Calculated properties

CaFe5As3 in P21/m, #11 by r2SCAN + spin-orbit coupling => spin magnetisation 0.31 T
Re2Al in I4/mmm, #139 by r2SCAN meta-GGA => formation energy -0.31 eV/atom